## Pb2HgS2Cl2 (C2/m)
HSE06 results
d_min(Cl–first shell): 2.972 Å
maximum first-shell Cl–neighbour separation r_max: 3.746 Å

## C6Cl2N2S4 (P21/c)
r²SCAN+D3(BJ) results
d_min(Cl–first shell): 1.715 Å
maximum first-shell Cl–neighbour separation r_max: 1.715 Å

## K4TlInCl6 (C2/m)
HSE06 results
d_min(Cl–first shell): 3.162 Å
maximum first-shell Cl–neighbour separation r_max: 3.251 Å

## Sn2H2Cl4 (P21/c)
r²SCAN+rVV10 results
d_min(Cl–first shell): 2.334 Å
maximum first-shell Cl–neighbour separation r_max: 2.356 Å

## RhTeCl (C2/m)
HSE06+D3 results
d_min(Cl–first shell): 2.503 Å
maximum first-shell Cl–neighbour separation r_max: 2.519 Å